Task: estimate the HISS result for CrF$_6$Zn (space group R$\bar{3}$, #148).
Answer: lowest optical phonon frequency at Γ (imaginary shown as negative) 88.71 1/cm

Task: estimate the SevenNet-l3i5 (machine-learned potential) result for BiInO$_4$ (space group Cmmm, #65) (+1.5% biaxial strain in the (001) plane, other dimensions held).
Answer: lowest optical phonon frequency at Γ (imaginary shown as negative) 99.89 1/cm

Task: estimate the PBEsol result for GaRuSr$_2$ (space group R3m, #160) (at 3 GPa).
Answer: lowest optical phonon frequency at Γ (imaginary shown as negative) 82.84 1/cm

Task: estimate the r2SCAN result for Zn3Cu (space group Pmmm).
Answer: lowest optical phonon frequency at Γ (imaginary shown as negative) 107.6 1/cm, electron-phonon coupling constant λ 0.413 and electronic mean free path at T = 300 K 17.05 nm

Q: What does MACE-MPA-0 (machine-learned potential) give for Ga2AsSb (space group P3m1) (+2.4% uniaxial strain along [11-20], other dimensions held)?
A: The lowest optical phonon frequency at Γ (imaginary shown as negative) is 38.81 1/cm.

Q: What does r2SCAN give for AlNi$_7$ (space group I4/mmm, #139) (+1.5% biaxial strain in the (100) plane, other dimensions held)?
A: The lowest optical phonon frequency at Γ (imaginary shown as negative) is 142.3 1/cm.

Q: What does r2SCAN give for Cs2CaCd2S4 (space group C2/m) (on the lattice of Cs2CaCd2Se4)?
A: The lowest optical phonon frequency at Γ (imaginary shown as negative) is 27.82 1/cm, the average high-frequency dielectric constant is 4.039 and the directionally averaged long-wavelength refractive index is 2.010.

Task: estimate the PET-MAD-S 1.6+D3(BJ) (machine-learned potential) result for β-HgS (space group F-43m) (-1% uniaxial strain along [001]).
Answer: lowest optical phonon frequency at Γ (imaginary shown as negative) 154.9 1/cm

Task: estimate the HSE06+D3(BJ) result for BrS$_2$Sb$_2$ScSe$_2$ (space group C2/m, #12) (+2% uniaxial strain along [010], other dimensions held).
Answer: lowest optical phonon frequency at Γ (imaginary shown as negative) 49.89 1/cm

Q: What does SevenNet-0 (machine-learned potential) give for Mg3N2 (space group P63/mmc) (-2.25% biaxial strain in the (0001) plane)?
A: The lowest optical phonon frequency at Γ (imaginary shown as negative) is 120.0 1/cm.

Q: What does HSE06 give for SSiZr$_3$ (space group Cmcm, #63)?
A: The lowest optical phonon frequency at Γ (imaginary shown as negative) is 106.8 1/cm.

Task: estimate the HSE12s result for Co$_2$RuW (space group P4/mmm, #123).
Answer: lowest optical phonon frequency at Γ (imaginary shown as negative) 138.9 1/cm